{"compound": "amorphous ternary oxide containing indium and zinc in a mole ratio of 1 to 3", "system": "Zn atom (with a share of the trapped electrons; neighbours O at 1.99, 2.04 and 2.05 Å; nearest metal Zn at 2.37 Å; 2.03 Å from the defect) at interstitial H (charge -1; as a hydroxyl; nearest metals Zn at 2.0 Å, Zn at 2.2 Å, Zn at 2.6 Å, In at 2.6 Å and Zn at 2.7 Å)", "method": "HSE06 ΔSCF on r²SCAN geometries", "remark": "not checked against measurements; a learned potential made the glass; it may ionize in a larger cell; metals trap two of the electrons, and in HSE06 such forms are almost never as stable as charge +1; without the cell's charged background, about 0.2 eV higher per unit of positive charge", "Zn 2p core-level binding energy shift relative to the Zn average in the defect-free film [eV]": -0.55}
{"compound": "short-circuited Ru(0001)/Pca2_1-Hf0.5Zr0.5O2(111)/Ru(0001) heterostructure", "system": "6 cation planes thick, ordered alloy, hcp Ru strained to fit the film, abrupt single-domain model, polarization counted from cubic fluorite, with Nb in place of all the outermost cations and 1/2 O added for each outermost cation at its top interface, polarized toward the top interface", "method": "r²SCAN+rVV10", "remark": "not checked against measurements; the film became distorted at an interface", "top-contact Schottky barrier for electrons minus that of the stoichiometric contact [eV]": -0.24}
{"compound": "anion dissociation (SiOFBr⁻ → SiFBr⁻ + O, gas phase)", "method": "ωB97M-V//ωB97X-D3(BJ)", "remark": "not checked against measurements", "0 K dissociation energy [eV]": 6.17}
{"compound": "4H-silicon carbide", "space_group": "P63mc", "system": "complex of fluorine substituting for carbon and the silicon vacancy, 4H polytype, charge -1, on the Si site with 4 C at 1.88 to 1.89 Å and the C site with 4 Si at 1.88 to 1.90 Å, atom: C with 3 Si at 1.77 to 1.79 Å, 2.0 Å from the defect", "method": "r²SCAN ΔSCF", "remark": "such values missed their lab check", "carbon 1s core-electron binding energy minus its value at the same site in the defect-free lattice [eV]": -2.35, "C 1s core-level binding energy shift relative to the average over C sites in the perfect crystal [eV]": -2.38, "initial-state component of the carbon 1s XPS chemical shift, referenced to the same crystallographic site in the defect-free host [eV]": -2.20, "final-state contribution to the C 1s core-level shift relative to the same site in the perfect crystal [eV]": -0.15}
{"compound": "amorphous mixed oxide of indium, gallium and zinc in the atomic proportions 1:1:4", "system": "Zn atom (bonded to 4 O; 2.12 Å from the defect) at an O vacancy holding two H (charge 0; as two H on metals; the missing O was bonded to 4 Zn; nearest metals Zn at 1.9 Å, Zn at 2.0 Å, Zn at 2.1 Å, Zn at 2.1 Å and Zn at 3.7 Å)", "method": "HSE06 on r²SCAN geometries", "remark": "such values missed their lab check; a learned potential made the glass; includes a lasting rearrangement of the glass", "nuclear quadrupole coupling constant C_Q of ⁶⁷Zn [MHz]": 19.5}
{"compound": "bare W(110) surface", "system": "hexamethyldisilazane adsorbed, 1.13 nm² cell, gas at 10 Pa", "method": "transition-state theory on optB88-vdW//r²SCAN+rVV10", "remark": "not checked against measurements", "log10 of the equilibrium fractional coverage by the intact molecule at 250 °C, ignoring reactions": -8.1}
{"compound": "an O vacancy near the interface of amorphous HfO2 on amorphous InGa3Zn2O8", "system": "6.3 Å into the amorphous InGa3Zn2O8 from interface 1, at a site bonded to 2 Ga + 1 In", "method": "HISS", "remark": "one site in one model; a metastable level in HSE06; the same calculation in HSE06 missed its lab check", "thermodynamic charge-state transition energy (+1/0) measured from the valence band top of amorphous InGa3Zn2O8 [eV]": 1.70}
{"compound": "AlN(10-10), with one OH on each top Al and one H on each top N", "system": "Si atom (in Cl3Si; bonded to 3 Cl, and to O of the surface) of reacted SiCl4 (split into Cl3Si (on O) and Cl (with no bond to the surface)), coverage 1.08 per nm²", "method": "r²SCAN on r²SCAN+rVV10 geometries", "remark": "the surface is metastable, as it has a lower form; other products may be lower", "atoms-in-molecules (AIM) charge on Si in the ground state [e]": 3.00, "final-state partial charge on Si from Bader analysis, including the charge of the core hole [e]": 2.67, "Bader electrons gained by the adsorbate upon core-hole creation (overestimates the charge transfer)": 0.25}